Crystal  Symmetry  Functional  Calculated band gap [eV]
tetragonal AlFeMn2  P4/mmm  PBEsol+DMFT  0.00